Simulation summary

At the hybrid DFT (HSE06) level, SnSbSe2 (space group P21/m) (-0.5% biaxial strain parallel to (001)) shows a calculated bandgap energy of 0.0 eV.
According to HSE06+D3(BJ), C20H20F6O4PS12 (space group P-1) (at 1 GPa) has a calculated bandgap energy of 0.0 eV.
At the DFT (LDA) level, Sn3SeTe2 (space group I4/mmm) (uniaxially strained by +1% along [001]) shows a calculated bandgap energy of 0.0 eV.
At the hybrid DFT (HSE06) level, 2H delafossite copper(I) aluminate shows a calculated bandgap energy of 3.5 eV.
According to BLYP, Hf4BC3 (space group Pm-3m) has a calculated bandgap energy of 0.0 eV.
At the mBJ level, YIn3AlN5 (space group Imm2) (in the unit cell of ScIn3AlN5) shows a calculated bandgap energy of 1.5 eV.
According to hybrid DFT (HSE06), SnCdGe2As4 (space group P1) has a calculated bandgap energy of 0.0 eV.
According to DFT-PBEsol, InGaAl4Sb4As2 (space group Cm) (remark: doubtful: the gap is so narrow that the bands may be crossed or inverted) has a calculated bandgap energy of 0.1 eV.
According to DFT-PBEsol, SnMoS4 (space group I41md) has a calculated bandgap energy of 0.0 eV.
According to DD-r²SCANH, C4H4O2 (space group P21) (at a pressure of 2 GPa) has a calculated bandgap energy of 6.8 eV.
According to SCAN, ZrAuIn (space group P-43m) has a calculated bandgap energy of 0.0 eV.
At the DFT-PBEsol level, MnZn4Sn (space group R3m) (in the unit cell of MnCu4Sn) shows a calculated bandgap energy of 0.0 eV.
At the hybrid DFT (HSE06) level, YZrTiNi9 (space group R3m) (+2% biaxial strain in the (0001) plane) shows a calculated bandgap energy of 0.0 eV.
At the DD-r²SCANH level, CaTiN2 (space group Pmmn) shows a calculated bandgap energy of 1.8 eV.
According to DFT-PBEsol, In4BAs3Sb2 (space group Cm) (+2% biaxial strain parallel to (001)) has a calculated bandgap energy of 0.0 eV.
According to DFT-PBEsol, KTlO (space group C2/m) (uniaxially strained by -1.2% along [010]) has a calculated bandgap energy of 1.1 eV.
At the DFT-PBEsol level, Nb2V3Mo (space group R-3m) (-3% (0001) biaxial strain, out-of-plane dimension fixed) shows a calculated bandgap energy of 0.0 eV.
According to hybrid DFT (HSE06), NiAs-type scandium monotelluride (uniaxially strained by -0.8% along [11-20]) has a calculated bandgap energy of 0.0 eV.
According to hybrid DFT (HSE06), AuCdSb (space group P213) has a calculated bandgap energy of 0.0 eV.
At the rSCAN level, Hf2TaRu (space group P4/mmm) shows a calculated bandgap energy of 0.0 eV.
At the mTASK level, potassium niobium oxide (space group Amm2) (at a pressure of 2.5 GPa) shows a calculated bandgap energy of 3.1 eV.
According to hybrid DFT (HSE06), LaMoN3 (space group P21/m) (+2% biaxial strain parallel to (001)) has a calculated bandgap energy of 2.4 eV.
At the DD-PBE0 level, HgGaCl4 (space group P-1) (uniaxially strained by +1.2% along [100]) shows a calculated bandgap energy of 5.1 eV.
At the TPSS level, CdSn4Se5 (space group I4/mmm) shows a calculated bandgap energy of 0.0 eV.